Simulation summary

Q: What does HISS give for the point defect Cl$_{C}$ in C (Fd-3m) (net magnetization 1 μB (q = +2), 2 μB (q = +1)) (remark: the spin is unsure; such values missed their lab check)?
A: The vertical optical emission energy, conduction band to defect, charge +2 before capture is 3.63 eV, the vertical defect-to-conduction-band transition energy, initial charge +1 is 5.18 eV, the vertical photoluminescence energy for hole capture at charge +1 is 0.84 eV and the vertical optical transition energy for hole ionization at q = +2 is 2.39 eV.

Task: estimate the r2SCAN result for the point defect Mn$_{Ti}$ in anatase TiO$_2$ (I4$_1$/amd) (net magnetization 4 μB (q = -1), 5 μB (q = -2)) (remark: one charge would lose its carrier to a band; the host also self-traps holes; such energies were too low in their lab check).
Answer: vertical photoluminescence energy for hole capture at charge -2 1.73 eV

Q: What does DD-r2SCAN give for Ti$_{Al}$–H$_{i}$ in AlN (total magnetic moment 0 μB for q = +2 and 1 μB for q = +1, metastable configuration at q = +2) (remark: one charge is never the lowest (negative U); the pair isn't bound at some charges; such values missed their lab check)?
A: The vertical optical emission energy, conduction band to defect, charge +2 before capture is 2.80 eV, the vertical defect-to-conduction-band transition energy, initial charge +1 is 4.73 eV, the vertical photoluminescence energy for hole capture at charge +1 is 1.92 eV and the vertical optical transition energy for hole ionization at q = +2 is 3.85 eV.

Task: estimate the HISS result for Sb$_{Si}$–Te$_{Si}$ in Si (net magnetization 1 μB (q = +2), 0 μB (q = +1)) (remark: it has rearranged away from the named sites; the pair isn't bound at some charges; such values missed their lab check).
Answer: vertical optical emission energy, conduction band to defect, charge +2 before capture 0.61 eV and vertical optical transition energy for hole ionization at q = +2 0.81 eV

Task: estimate the HISS result for Mg$_{Hf}$–Ti$_{Hf}$ in monoclinic HfO$_2$ (P2$_1$/c) (net magnetization 1 μB (q = -1), 0 μB (q = -2)) (remark: one charge is never the lowest (negative U); the host also self-traps holes; such values missed their lab check).
Answer: vertical photoluminescence energy for hole capture at charge -2 0.15 eV and vertical optical transition energy for hole ionization at q = -1 3.18 eV

Q: What does HSE06 give for the point defect Mg$_{Al}$ in θ-Al$_2$O$_3$ (C2/m) (Al site with 6 O ligands, mean bond length 1.93 Å, net spin moment 1 μB when the charge is 0 and 0 μB when it is -1) (remark: such energies were too low in their lab check)?
A: The vertical optical emission energy, conduction band to defect, charge 0 before capture is 4.64 eV and the vertical optical transition energy for hole ionization at q = 0 is 1.94 eV.

Q: What does HISS give for the point defect Sb$_{Zr}$ in m-ZrO$_2$ (net magnetization 0 μB (q = +1), 1 μB (q = 0)) (remark: one charge is never the lowest (negative U); such values missed their lab check)?
A: The vertical optical emission energy, conduction band to defect, charge +1 before capture is 0.23 eV and the vertical defect-to-conduction-band transition energy, initial charge 0 is 3.56 eV.

Task: estimate the r2SCAN result for N$_{O}$–v$_{O}$ in beta-Ga$_2$O$_3$ (at O sites with 3 Ga neighbors (average 1.91 Å) and 4 Ga neighbors (average 2.01 Å), spin moment 1 μB in the 0 charge state and 0 μB in the -1 charge state, with the -1 charge state in a metastable structure) (remark: one charge is never the lowest (negative U); the host also self-traps holes; such energies were too low in their lab check).
Answer: vertical photoluminescence energy for hole capture at charge -1 1.28 eV